Calculated properties

Compound	System	Theory	Remark	Result
silicon vacancy near the interface between SiO₂ and Si₀.₇₅Ge₀.₂₅(110) strained to the Si lattice	in the Si₀.₇₅Ge₀.₂₅, 6.5 Å away from interface 2, site bonded to 2 germanium and 2 silicon atoms	r2SCAN meta-GGA	one site in one model; one charge is only metastable; the same calculation in HSE06 missed its lab check	thermodynamic charge transition level ε(+2/+1) referenced to the Si₀.₇₅Ge₀.₂₅ valence band maximum -0.47 eV; thermodynamic charge transition level ε(+1/0) referenced to the Si₀.₇₅Ge₀.₂₅ valence band maximum -0.34 eV
O at an interstitial site near the interface between HfO₂/SiO₂ and strained Si₀.₇₅Ge₀.₂₅(001) (in-plane lattice parameter of Si)	a-SiO₂ region, 0.9 Å from interface 1 (top face of Si₀.₇₅Ge₀.₂₅(001) facing SiO₂), 2×Si at q = 0, 2×Si at q = -2	HISS	one site in one model; one charge is only metastable; its rebonding leaves an atom further out short of a bond; the defect moves or rebonds away from this site; not converged with the cell's size; its depth differs with its charge; the same calculation in HSE06 missed its lab check	thermodynamic charge transition level ε(-1/-2) referenced to the Si₀.₇₅Ge₀.₂₅ valence band maximum -1.59 eV
initially bare Ru(10-10), after adsorbing 6.5 Br per nm²	0.92 nm² cell	r2SCAN+rVV10	from a provisional projection; r2SCAN+rVV10's magnetism here may be an artefact	average back-bond ICOHP to Ru before surface modification (bonds that stay intact, surface Ru that receives 1 added Br) -1.60 eV; post-modification mean ICOHP of surviving Ru-Ru back bonds at surface Ru bonded to 1 added Br -1.55 eV
perovskite BaZrO3 with 1 Zn for Zr and 2 Ta for Zr in 8 formula units	lowest arrangement found, stress-free, space group P4/mmm	r2SCAN+rVV10	not checked against measurements; its symmetry isn't settled	⟨Ba–X⟩ bond length 2.934 Å; length of the shortest bond to any barium atom 2.854 Å; effective co-ordination number of barium 11.8; largest barium shift from the ideal position 0.10 Å; ⟨Zn–X⟩ bond length 2.144 Å; length of the shortest bond to any zinc atom 2.059 Å